1. Mo3Al (space group Pm-3n), off-center H on Mo's site: PBEsol + defect scattering theory (remark: not checked against measurements) dilute-limit defect resistivity per at.% 48.0 μΩ cm per at.%
2. Ca and Si co-doped wurtzite GaN (4.17% and 4.17% of cation sites, respectively), stress-free, one quasi-random Ga44Ca2Si2N48 cell, lowest unconstrained path found for polarization reversal in 48 formula units: HSE06 on r²SCAN+rVV10 geometries computed energy band gap (at the transition state) 3.12 eV
3. amorphous In-Ga mixed oxide with a molar In-to-Ga ratio of 1:1, O atom (bonded to 3 Ga; 2.61 Å from the defect) at an O vacancy holding two H (charge +2; as one H on metal and a hydroxyl; the missing O was bonded to 1 In and 2 Ga; nearest metals In at 2.0 Å, Ga at 2.2 Å, Ga at 2.2 Å, Ga at 3.2 Å and In at 3.3 Å): r²SCAN (remark: such values missed their lab check; a learned potential made the glass; the structure isn't a minimum in HSE06) ¹⁷O quadrupolar coupling constant C_Q 5.74 MHz, electric-field-gradient (EFG) asymmetry η 0.40
4. OF + H⁻ channel of DEA to gaseous HOF: r²SCAN-D4//ωB97X-D3(BJ) (remark: not checked against measurements) thermodynamic threshold (T = 0 K) 3.30 eV
5. P42/nmc tetragonal Hf0.5Zr0.5O2 containing 9.38% aluminum and 9.38% phosphorus on the metal sites, stress-free, one quasi-random Hf13Zr13Al3P3O64 cell: HSE06 (remark: not checked against measurements; the tetragonal cell is distorted, and is tetragonal only on average) computed energy band gap (counting any defect levels) 5.48 eV
6. indium cluster (n = 3) on a bare TiN(111) substrate with an titanium-terminated surface, lowest flat-lying form: PBEsol (remark: the slab's magnetism may be an artefact) shortest In-In bond length in the cluster 3.03 Å, closest contact with a surface Ti atom 2.86 Å, Σq_Bader over the cluster atoms -1.29 e, net spin magnetization of the cluster by Hirshfeld partitioning 0.0 μB, cluster/support interaction energy with the isolated cluster kept at its adsorbed geometry (positive for attraction) 7.36 eV
7. LaAuBi2 (space group P4/nmm), r2SCAN structure: HSE06 (remark: without dispersion, so weakly bound layers or chains may lie too far apart) Sharvin conductance per unit area through the (001) plane 0.222 ×10¹⁵ S/m², Sharvin conductance per unit area through the (100) plane 0.404 ×10¹⁵ S/m², Sharvin conductance per unit area through the (110) plane 0.359 ×10¹⁵ S/m², Sharvin conductance per unit area through the (101) plane 0.387 ×10¹⁵ S/m², Sharvin conductance per unit area through the (111) plane 0.351 ×10¹⁵ S/m²
8. amorphous In-Ga-Zn-O (In:Ga:Zn = 1:3:2), O atom (neighbours Ga at 1.85 Å (which has 4 O), Zn at 2.10 Å (4 O), In at 2.11 Å (5 O)), defect-free, quenched sample 2, 1 eV broadening, energy scale calibrated to ZnO's measured peak: r²SCAN with half a core hole (remark: such values missed their lab check; a learned potential made the glass) oxygen K-edge XAS onset (0.25 Mb cross-section threshold) 531.93 eV, E_centroid (O K-edge XAS, 528–548 eV) 538.43 eV, oxygen K-edge absorption peak energy (1st of 3 peaks) 534.6 eV, energy of the 2nd of 3 maxima in the oxygen K-edge X-ray absorption spectrum 539.3 eV, O K-edge photoabsorption peak location (no. 3 of 3) 542.1 eV
9. H-passivated Si(100)-(2×1), each dimer atom bonded to one H, reaction Si-H* + MoOCl4 → Si-MoOCl3* + HCl (ligand exchange on a hydrogen-ended surface), 1.18 nm² cell: r²SCAN+rVV10 (remark: not checked against measurements) ΔE_rxn from the separated reactants to the separated products 0.05 eV, ΔE_rxn from the separated reactants to the separated products, at the most favourable site found -0.04 eV, E(adsorbed products) − E(separated reactants), before desorption -0.09 eV, desorption energy of the gaseous product 0.14 eV
10. Co atom dissolved interstitially in amorphous Si3N4, mean over cells' lowest sites: r²SCAN+rVV10 on r²SCAN geometries (remark: not checked against measurements; a learned potential made the glass; the guest binds to a flaw of the glass in some cells) (2+/+) level relative to the valence band maximum 0.75 eV, (+/0) level relative to the valence band maximum 1.53 eV, (0/-) level relative to the valence band maximum 2.04 eV
11. an isolated pair of neutral I and Bi atoms, lowest electronic state found, head-on collision, by centre-of-mass energy: scalar-relativistic LDA (remark: not checked against measurements) distance of closest approach r0 at E = 300 eV 1.058 Å, distance of closest approach r0 at E = 1000 eV 0.792 Å, distance of closest approach r0 at E = 3000 eV 0.580 Å
12. 4-atom gold cluster adsorbed on θ-TaN(0001) whose next N sites are all filled by NH, unreacted with the surface: PBEsol (remark: the same calculation in r2SCAN+rVV10 missed its lab check; a larger cell may hold a lower, longer shape; an idealized termination) energy of the heaped or upright form less the flat-lying form -0.52 eV
13. bare (0001)-oriented cobalt surface, C atom (in C6H5S; bonded to 2 C and S, and to Co of the surface) of reacted PhSH (split into C6H5S (on Co) and H (on Co)), coverage 1.19 per nm²: r²SCAN ΔSCF on r²SCAN+rVV10 geometries (remark: its lab check passed, but had no case like this; other products may be lower) EB(C 1s) (EF = 0, calibrated to one experimental line) 284.65 eV
14. substitutional Ti at a lattice site 2.0 Å below the ferromagnetic Ni(111) surface: rev-vdW-DF2 (remark: this method missed its lab check on pure metals) ΔE for host + Ti(s) → host with Ti replacing one Ni + Ni(s, ferromagnetic) -1.82 eV, segregation energy E_seg with respect to the same type of site at a depth of 4.0 Å (negative if this site is favoured) -0.27 eV
15. a-InGaZnO4 at a low density of 4.75 g/cm³, Ga atom (neighbours O at 1.84, 1.86, 1.91 and 1.94 Å; nearest metal Ga at 2.81 Å; 3.99 Å from the defect) at an O vacancy (charge +1; the missing O was bonded to 1 Ga and 2 Zn; nearest metals Ga at 1.8 Å, Zn at 2.6 Å, Zn at 2.8 Å, In at 3.0 Å and Ga at 3.7 Å): LAK on r²SCAN geometries (remark: not checked against measurements; a learned potential made the glass; the isotropic part lacks core polarization; this form is never the stable one in HSE06) Fermi contact term of the ⁶⁹Ga nucleus 28.3 MHz, smallest-magnitude principal value of the ⁶⁹Ga hyperfine tensor 26.8 MHz, ⁶⁹Ga hyperfine principal value (intermediate in magnitude) 28.3 MHz, largest-magnitude principal component of the gallium-69 hyperfine interaction 29.8 MHz
16. transition state of the gas-phase silylation Al(CH3CH(CH3)O)(CH3)2 + SiH4 → Al(CH3CH(CH3)O)(SiH3)(CH3) + CH4, singlet path: ωB97X-D3(BJ) r_H–C (forming bond) 1.51 Å, MBO of the forming H–C bond 0.32
17. appearance of O⁺ from gaseous POF under electron impact (co-products: PF + 2 e⁻): PBE0-D3(BJ)//ωB97X-D3(BJ) (remark: not checked against measurements) thermodynamic threshold (T = 0 K) 20.60 eV
18. OH-terminated α-cristobalite SiO2(101), 4.9 single SiOH/nm², reaction O-Mo(NMe2)3* → O-Mo(NMe2)(NMeCH2)* + HNMe2 (hydrogen transfer between ligands; following O-H* + Mo(NMe2)4 → O-Mo(NMe2)3* + HNMe2; the grafted Mo is bonded to one O of the surface), 1.63 nm² cell: RPBE//r²SCAN+rVV10 (remark: not checked against measurements; a spin crossing wasn't calculated) E_act 1.98 eV, reverse barrier from the adsorbed products 0.87 eV, ΔE‡_overall, largest rise from any state to a subsequent one, desorption step included 1.98 eV
19. 2H-WSe2 (space group P63/mmc), B on W's site: r²SCAN+rVV10 Q_Bader(B), q = -2 0.79 e
20. TiN(001)/a-Al2O3/TiN(001) stack with 5.2 additional O atoms per nm², interface 2: HSE06 (remark: one small model of the interface; this method failed its lab check) electron Schottky barrier height at the metal/oxide interface 2.23 eV
21. α-Al2O3 (space group R-3c), C-on-O substitution (CO), charge +1, spin 1/2, about C1 symmetry, nucleus: O with 4 Al at 1.83 to 1.99 Å, 2.51 Å from the atom with the most spin: HSE06 (remark: this charge is never the stable one) p-projected spin magnetization within the atom's PAW sphere 0.047 electrons
22. unimolecular decomposition of Si2H5(g) to SiH3SiH(g) and H(g): B2GP-PLYP-D3(BJ)//ωB97X-D3(BJ) (remark: not checked against measurements) bond dissociation energy D_0 3.04 eV
23. transformation of H2O2 plus Si(GeH3)3(SiH2OH) into H2O plus Si(GeH3)3(OSiH2OH) under aqueous conditions, undissociated molecules at 1 mol/L in pure water, no explicit solvent: DLPNO-CCSD(T)/CBS//B3LYP-D4 plus ωB97M-V/SMD solvation (remark: checked against only a few measurements) reaction free energy at 25 °C -511.9 kJ/mol
24. amorphous In-Zn mixed oxide with a molar In-to-Zn ratio of 1:1, In atom (neighbours O at 2.12, 2.13, 2.20 and 2.21 Å; nearest metal Zn at 3.02 Å; 1.86 Å from the defect) with the most spin in its sphere at an O vacancy (charge +1; the missing O was bonded to 2 In and 1 Zn; nearest metals In at 1.9 Å, In at 2.0 Å, Zn at 2.1 Å, Zn at 3.4 Å and Zn at 3.4 Å): LAK on r²SCAN geometries (remark: not checked against measurements; a learned potential made the glass; it may ionize in a larger cell; the isotropic part lacks core polarization; this form is never the stable one in HSE06) isotropic ¹¹⁵In HFCC 3026 MHz, principal value of A(¹¹⁵In) with the smallest magnitude 2948 MHz, principal value of A(¹¹⁵In) with the second-largest magnitude 2951 MHz, A_max(¹¹⁵In) (hyperfine principal value of largest magnitude) 3177 MHz